Simulation summary

We ran r2SCAN+rVV10 on the etch step (*O)3SiF + CF4(g) → (*O)2SiF2 + *OCF3 (CF4 breaking the Si-O back bond) on amorphous SiO₂ with a surface OH concentration of 4.1 × 10¹⁴ cm⁻² (central Si with r(Si–F) = 1.58 Å and r(Si–O) = 1.60, 1.61, 1.63 Å before reaction, scissile bond 1.63 Å, A_cell = 1.45 nm²) (remark: one patch of a glass that a learned potential made; one site of one small amorphous model; the reference surface relaxed to a lower form; the surface is metastable, as it has a lower form) and found that its length of the newly formed Si–F bond in the product is 1.58 angstrom and its length of the newly formed O–C bond in the product is 1.34 angstrom.